First-principles data

## a-InGaZnO₄ obtained at a quenching rate of 270 K ps⁻¹, Ga atom (bonded to 4 O; 3.65 Å from the defect) at interstitial H (charge +1; as a hydroxyl; nearest metals In at 2.7 Å, Zn at 2.8 Å, In at 2.8 Å, In at 3.1 Å and In at 3.1 Å)
HSE06 on r2SCAN geometries results
remark: such values missed their lab check; a learned potential made the glass; includes a lasting rearrangement of the glass
NQCC C_Q for Ga-71: 17.8 MHz